Computed values

formula & system & method & remark & result \\
\hline
amorphous InGaZnO4 of low density (4.75 g/cm³) & Zn atom (bonded to 4 O; 3.98 Å from the defect) at an O vacancy holding one H (charge +1; as H on metal; the missing O was bonded to 2 In and 1 Ga; nearest metals Ga at 1.8 Å, In at 2.3 Å, In at 2.7 Å, Zn at 3.2 Å and In at 3.5 Å) & r²SCAN & such values missed their lab check; a learned potential made the glass & ⁶⁷Zn quadrupole coupling constant (C_Q) 30.4 MHz; ηQ 0.44 \\
amorphous indium gallium zinc oxide with an atomic ratio of In:Ga:Zn = 2:2:1 & Zn atom (bonded to 4 O at 1.93 to 2.05 Å), pristine, quenched model 5 & r²SCAN & such values missed their lab check; a learned potential made the glass & ⁶⁷Zn quadrupole coupling constant (C_Q) -11.4 MHz; ηQ 0.64 \\
amorphous indium gallium zinc oxide with an atomic ratio of In:Ga:Zn = 1:1:4 & Zn atom (bonded to 4 O at 1.93 to 2.06 Å), pristine, quenched model 4 & LAK on r2SCAN geometries & such values missed their lab check; a learned potential made the glass & ⁶⁷Zn quadrupole coupling constant (C_Q) -19.8 MHz \\
amorphous In-Ga-Zn oxide (In:Ga:Zn = 2:1:2) & Zn atom (bonded to 4 O; 3.95 Å from the defect) at an O vacancy holding one H (charge -1; as H on metal; the missing O was bonded to 1 In, 1 Ga and 1 Zn; nearest metals Ga at 1.8 Å, Zn at 2.0 Å, In at 2.5 Å, Zn at 3.0 Å and Zn at 3.3 Å) & LAK on r2SCAN geometries & such values missed their lab check; a learned potential made the glass; it may ionize in a larger cell; metals trap two of the electrons, and in HSE06 such forms are almost never as stable as charge +1; includes a lasting rearrangement of the glass & ⁶⁷Zn quadrupole coupling constant (C_Q) 18.3 MHz \\
amorphous indium gallium zinc oxide with an atomic ratio of In:Ga:Zn = 5:1:6 & Zn atom (bonded to 4 O at 1.87 to 2.11 Å), pristine, quenched model 3 & HSE06 on r2SCAN geometries & such values missed their lab check; a learned potential made the glass & ⁶⁷Zn quadrupole coupling constant (C_Q) -21.5 MHz \\
amorphous InZnO_x (In/Zn = 1/3) & Zn atom (neighbours O at 1.94, 1.98 and 2.01 Å; H at 1.64 Å; nearest metal Zn at 2.90 Å; 1.64 Å from the defect) at an O vacancy holding one H (charge +1; as H on metal; the missing O was bonded to 2 In and 1 Zn; nearest metals Zn at 1.8 Å, In at 2.1 Å, Zn at 2.7 Å, In at 2.7 Å and Zn at 2.9 Å) & LAK on r2SCAN geometries & such values missed their lab check; a learned potential made the glass; includes a lasting rearrangement of the glass; the sign means little, as η is near 1 & ⁶⁷Zn quadrupole coupling constant (C_Q) 13.6 MHz; ηQ 0.92 \\
amorphous indium gallium zinc oxide with an atomic ratio of In:Ga:Zn = 1:3:2 & Zn atom (bonded to 4 O; 2.79 Å from the defect) at interstitial H (charge -1; as H on metal; nearest metals Ga at 1.6 Å, Ga at 2.5 Å, Zn at 2.8 Å, Zn at 2.9 Å and Zn at 3.4 Å) & LAK on r2SCAN geometries & such values missed their lab check; a learned potential made the glass; usually not the lowest form at this charge; includes a lasting rearrangement of the glass & ⁶⁷Zn quadrupole coupling constant (C_Q) -13.6 MHz \\
amorphous InZnO_x (In/Zn = 1/5) & Zn atom (bonded to 4 O at 1.94 to 2.08 Å), pristine, quenched model 1 & r2SCAN with semicore states & such values missed their lab check; a learned potential made the glass & ⁶⁷Zn quadrupole coupling constant (C_Q) -19.6 MHz \\
amorphous indium gallium zinc oxide with an atomic ratio of In:Ga:Zn = 1:3:6 & Zn atom (bonded to 6 O; 3.48 Å from the defect) at an O vacancy (charge 0; the missing O was bonded to 2 In, 1 Ga and 1 Zn; nearest metals Zn at 1.8 Å, In at 1.8 Å, Ga at 2.3 Å, In at 2.6 Å and Zn at 3.3 Å) & r²SCAN & such values missed their lab check; a learned potential made the glass; it may ionize in a larger cell; the sign means little, as η is near 1 & ⁶⁷Zn quadrupole coupling constant (C_Q) -20.2 MHz; ηQ 0.93 \\
amorphous indium gallium zinc oxide with an atomic ratio of In:Ga:Zn = 2:1:3 & Zn atom (bonded to 5 O at 1.94 to 2.43 Å), pristine, quenched model 1 & LAK on r2SCAN geometries & such values missed their lab check; a learned potential made the glass & ⁶⁷Zn quadrupole coupling constant (C_Q) -19.6 MHz \\
amorphous InZnO_x (In/Zn = 1/1) & Zn atom (bonded to 4 O at 1.90 to 2.00 Å), pristine, quenched model 4 & r²SCAN & such values missed their lab check; a learned potential made the glass & ⁶⁷Zn quadrupole coupling constant (C_Q) -13.4 MHz; ηQ 0.75 \\
amorphous indium gallium zinc oxide with an atomic ratio of In:Ga:Zn = 5:1:3 & Zn atom (bonded to 3 O; to 4 O without the defect; 1.70 Å from the defect) at an O vacancy (charge 0; the missing O was bonded to 1 Ga and 2 Zn; nearest metals Ga at 1.6 Å, Zn at 1.7 Å, Zn at 1.8 Å, In at 3.0 Å and Ga at 3.4 Å) & HSE06 on r2SCAN geometries & such values missed their lab check; a learned potential made the glass & ⁶⁷Zn quadrupole coupling constant (C_Q) 14.8 MHz \\